DFT results

Measurements on unstrained GaSe (phase not stated) find an electron mass of 1.6 m_e (along c). Calculations on 3R-gallium selenide (+1.5% uniaxial strain along [11-20], other dimensions held) with HLE17 yield a mean electron mass of 0.18 m_e.

With r²SCAN+rVV10, we obtain for rhombohedral Ge3Sb2Se3Te3 (R3m) a lattice constant a of 4.072 Å, a lattice constant c of 62.30 Å, a density of 6.022 g/cm³ and a mean distance to the nearest neighbour of 2.802 Å.

With r2SCAN, we obtain for rhombohedral In3Ga4N7 (R3m) a hole mass (harmonic mean over directions) of 0.661 m_e.

Calculations on Zn4P (Pm-3m) with r2SCAN yield a density of states within about 0.2 eV of the Fermi level of 0.359 states/eV per atom.

With revTPSS, we obtain for rhombohedral SnPdCaGe (R3m) a calculated band gap of 0.0 eV.

With HSE06, we obtain for tetragonal CuEuSF (P4/nmm) (+2% uniaxial strain along [001], other dimensions held) a net moment of 1.8 μB/atom.

In experiments on B13P2 (R-3m), the formation enthalpy is -167 kJ/mol, or -0.115 eV/atom (298 K). With r2SCAN, we obtain for rhombohedral B13P2 (R-3m) an energy of formation of 0.1 eV/atom.

With HSE06, we obtain for monoclinic V2CaSrO7 (C2) (on the lattice of CaCdV2O7) a calculated smallest direct gap of 5.165 eV.

With r2SCAN, we obtain for cubic Ag7Co (Fm-3m) (remark: not the ground state) a volume of 17 Å³/atom.

With r²SCAN+SOC, we obtain for monoclinic ordered LaAl0.75Ga0.25 (C2/m) an energy of formation of -0.5 eV/atom.

With HSE06, we obtain for NaAu3ZrSe2S2 (Cmm2) a calculated smallest direct gap of 1.242 eV and a median energy of the optical transitions of 5.055 eV.

Calculations on hexagonal Zr4O2SbS (P-6m2) with HISS yield a calculated band gap of 0.0 eV.

With HSE06, we obtain for MgIrLi2 (P4/mmm) a volume of 15 Å³/atom.

Calculations on cubic AuRh2Ge (Fm-3m) with PBEsol yield a lowest optical phonon at the zone centre (negative if imaginary) of 130.9 cm⁻¹.

With MACE-MPA-0 (machine-learned potential), we obtain for monoclinic CoPd8Fe2 (C2/m) (remark: without LO-TO splitting) a top optical phonon of 208 cm-1.

With PBEsol+D3, we obtain for chalcopyrite cadmium germanium arsenide (at 1 GPa) a volume of 24 Å³/atom.

With PBEsol, we obtain for monoclinic Ga2In3As2Sb3 (C2) a calculated band gap of 0.0 eV.

With LDA, we obtain for tetragonal ZrK2PoO6 (P4/mmm) (P4/mmm order with 67% unlike pairs) (remark: doubtful: it includes the strain energy of another functional's geometry) an energy relative to the Fm-3m order of 47.45 meV/atom.

With r2SCAN, we obtain for tetragonal ordered Cd0.4Hg0.6Te (I-4m2) a volume of 35 Å³/atom.

Calculations on tetragonal PbInCo2Ir2Hf2 (P-4m2) with r2SCAN yield a volume of 17 Å³/atom.

With HISS, we obtain for rhombohedral AlB4NP4 (R3m) (at 5 GPa) a density of states within about 0.2 eV of the Fermi level of 0.109 states/eV per atom.

Calculations on SbTeSe3 (P21/m) (at 3 GPa) with r2SCAN (remark: doubtful: the cell's symmetry or starting geometry may have kept it from a lower structure) yield a longest distance from Se to its first shell of neighbours of 2.993 Å and a change in volume of -9.952 %.

Calculations on MoNi5 (P-62m) with LAK yield a density of states within about 0.2 eV of the Fermi level of 1.109 states/eV per atom.

With PBEsol, we obtain for orthorhombic Sn2AlAu4Ag (Pmm2) (on the lattice of AgAu4InSn2) a mean distance to the nearest neighbour of 2.806 Å and a mean distance from the Al site to its 12 nearest neighbours of 3.026 Å.